Compound, Space group, Case, Functional, Remark, Result
B3 magnesium selenide, -, "+2.25% biaxial strain parallel to (111), zero out-of-plane strain", PET-MAD-S 1.6 (machine-learned potential), -, strain energy per atom 9.178 meV atom⁻¹; mean in-plane stress σ∥ (positive = tensile) 2.360 GPa
CaF2, Fm-3m, +1.5% uniaxial strain along [110], PET-OMat-S (machine-learned potential), -, strain energy per atom 0.874 meV atom⁻¹; uniaxial stress (tension positive) 1.322 GPa
1T-PtS2, P-3m1, +1.5% biaxial strain in the (10-10) plane, GFN1-xTB (tight binding), -, strain energy per atom -197.4 meV atom⁻¹; mean in-plane stress σ∥ (positive = tensile) 2.999 GPa
Ni2Ga2Al, P-3m1, "(0001) biaxial strain, ε = +1%", HSE06 hybrid DFT, doubtful, strain energy per atom 2.594 meV atom⁻¹
TiGeSi2O8, Immm, "+1.6% biaxial strain parallel to (001), zero out-of-plane strain", r2SCAN+D3(BJ), -, strain energy per atom 11.33 meV atom⁻¹; mean in-plane stress σ∥ (positive = tensile) 12.47 GPa
CsRb2BiF6, R3, "(0001) biaxial strain, ε = -1%", PET-MAD-S 1.6 (machine-learned potential), -, strain energy per atom 0.600 meV atom⁻¹; mean in-plane stress σ∥ (positive = tensile) -0.394 GPa
AgAlS2, R-3m, -2.4% uniaxial strain along [1-100], DFT (PBEsol), -, strain energy per atom 3.140 meV atom⁻¹; uniaxial stress (tension positive) -2.095 GPa
orthorhombic perovskite SZO, Pnma, strained +4.5% in shear between [010] and [100], r2SCAN+D3(BJ), -, strain energy per atom 8.269 meV atom⁻¹; shearing stress 4.270 GPa
ordered Mg0.5Zn0.5O, P-3m1, +0.5% [0001] uniaxial strain, rigid-ion Morse (force field), -, strain energy per atom 0.204 meV atom⁻¹; uniaxial stress (tension positive) 1.416 GPa
Ba2GeSe4, Ama2, "(001) biaxial strain, ε = -2.4%", r2SCAN meta-GGA, -, strain energy per atom 5.128 meV atom⁻¹; mean in-plane stress σ∥ (positive = tensile) -1.074 GPa
MgAg2Al2, C2/m, "(001) biaxial strain, ε = +1.2%", r2SCAN+SOC, doubtful, strain energy per atom 1.926 meV atom⁻¹
In4Sn, C2/m, "(001) biaxial strain, ε = -1.5%", DFT (PBEsol), doubtful, strain energy per atom 4.031 meV atom⁻¹
TiAg3, P63/mmc, "(0001) biaxial strain, ε = +2%", HSE03, doubtful, strain energy per atom 7.365 meV atom⁻¹; mean in-plane stress σ∥ (positive = tensile) 3.219 GPa
W3Si4, I4/mmm, +2.25% shear strain between [110] and [001], PET-OMat-S (machine-learned potential), -, strain energy per atom 4.118 meV atom⁻¹; shearing stress 4.229 GPa
LiAg2SbS4, I-4, -1% uniaxial strain along [110], r2SCAN meta-GGA, -, strain energy per atom 0.319 meV atom⁻¹; uniaxial stress (tension positive) -0.450 GPa
Sc2InGaN4, R3m, "+2.4% uniaxial strain along [0001], other dimensions held", DFT (PBEsol), -, strain energy per atom 7.565 meV atom⁻¹; uniaxial stress (tension positive) 9.502 GPa
CaSn2, P-3m1, +4.5% uniaxial strain along [11-20], HISS, -, strain energy per atom 9.005 meV atom⁻¹; uniaxial stress (tension positive) 2.090 GPa
ordered BaHf0.5Zr0.5O3, Fm-3m, "-3% biaxial strain parallel to (001), zero out-of-plane strain", BEEF-vdW, -, strain energy per atom 36.25 meV atom⁻¹; mean in-plane stress σ∥ (positive = tensile) -13.62 GPa
Rb2CaThO4, P2/m, "(010) biaxial strain, ε = +1.2%", PET-OMat-S (machine-learned potential), -, strain energy per atom 2.115 meV atom⁻¹; mean in-plane stress σ∥ (positive = tensile) 1.460 GPa
hexagonal yttria, P-3m1, +0.75% [1-100] uniaxial strain, DFT (PBEsol), -, strain energy per atom 0.162 meV atom⁻¹; uniaxial stress (tension positive) 0.585 GPa
ordered Sn0.6Si0.3Ge0.1, R3m, +1% [11-20] uniaxial strain, vdW-DF2, -, strain energy per atom 0.442 meV atom⁻¹; uniaxial stress (tension positive) 0.524 GPa
K2HgSnSe4, I-42m, "(001) biaxial strain, ε = +1.5%", DFT (PBEsol), -, strain energy per atom 1.821 meV atom⁻¹; mean in-plane stress σ∥ (positive = tensile) 0.674 GPa
LaBiAl2O6, R3, "+3% biaxial strain parallel to (0001), zero out-of-plane strain", MACE-MPA-0 (machine-learned potential), -, strain energy per atom 25.35 meV atom⁻¹; mean in-plane stress σ∥ (positive = tensile) 11.17 GPa
ordered Ga0.5Al0.5N, R-3m, +2.4% [11-20] uniaxial strain, DFT (PBEsol), -, strain energy per atom 6.790 meV atom⁻¹; uniaxial stress (tension positive) 10.02 GPa
rock-salt zinc oxide, Fm-3m, "uniaxial strain ∥ [001]: +1.5%, transverse dimensions constant", PET-OMat-S+D3(BJ) (machine-learned potential), -, strain energy per atom 1.514 meV atom⁻¹; uniaxial stress (tension positive) 3.158 GPa
Sc3Co2Ga, P4/mmm, -2.4% [001] uniaxial strain, DFT (PBEsol), doubtful, strain energy per atom 2.842 meV atom⁻¹
BaSrCdAs2, Cmc21, "(001) biaxial strain, ε = -1%", DFT (PBEsol), -, strain energy per atom 1.654 meV atom⁻¹; mean in-plane stress σ∥ (positive = tensile) -0.908 GPa
BaPdO3, P63mc, -1.2% [11-20] uniaxial strain, r2SCAN+D3(BJ)-ATM+SOC, -, strain energy per atom 0.777 meV atom⁻¹; uniaxial stress (tension positive) -1.410 GPa
ordered Zr0.5Ti0.5PtSi, P-4m2, "(100) biaxial strain, ε = -0.8%", MACE-MPA-0+D3(BJ) (machine-learned potential), -, strain energy per atom 2.005 meV atom⁻¹; mean in-plane stress σ∥ (positive = tensile) -2.312 GPa
Cd2HfSnO6, R3, "(0001) biaxial strain, ε = +1.5%", DFT (PBEsol), -, strain energy per atom 5.522 meV atom⁻¹; mean in-plane stress σ∥ (positive = tensile) 4.683 GPa
BaSn2O3, C2/c, strained +2.25% in shear between [001] and [010], DFT (PBEsol), -, strain energy per atom 0.592 meV atom⁻¹; shearing stress 0.431 GPa
Na2LiTaS4, P-42m, -1% [100] uniaxial strain, r2SCAN meta-GGA, -, strain energy per atom 0.290 meV atom⁻¹; uniaxial stress (tension positive) -0.260 GPa